Within r2SCAN+rVV10, the band of the O-H stretch of weakly hydrogen-bonded OH bonded to Si (mixed with the O-H stretch of hydrogen-bonded OH bonded to Si; one mode per cell) at the reacting site before the step O-H* + O-Si(nPr)Cl2* → (O)2Si(nPr)Cl* + HCl (earlier: Si(nPr)Cl3 binds at O-H and loses Cl as HCl) on a-SiO2 surface at a coverage of 4.1 OH/nm² (1.5 nm² supercell) (remark: such values missed their lab check in r2SCAN+rVV10; one small patch, and a learned potential made the glass; rough for a hydrogen-bonded group) is found to have an anharmonic wavenumber (Morse estimate) of 3517 cm-1.